β-gallium oxide (C2/m), complex of a lithium atom occupying a gallium lattice site and a zirconium atom occupying a gallium lattice site (LiGa–ZrGa), charge 0, spin 1/2, on the Ga site with 4 O at a mean 1.84 Å and the Ga site with 6 O at a mean 2.00 Å, about C1 symmetry, nucleus: Ga with 6 O at 1.92 to 2.07 Å, 2.0 Å from the atom with the most spin by PBEsol on HSE06 geometries (remark: the sign means little, as η is near 1) -> ⁶⁹Ga quadrupole coupling constant 9.69 MHz
wurtzite GaN (P63mc), Ge on Ga's site next to a vacancy of N, charge +1, spin 1/2, about C3v symmetry, nucleus: Ga with 4 N at 1.94 to 1.97 Å, 3.23 Å from the atom with the most spin, mean of 3 alike by DD-PBE0 on HSE06 geometries -> ⁶⁹Ga quadrupole coupling constant 11.4 MHz, Voronoi spin population of the atom 0.008 electrons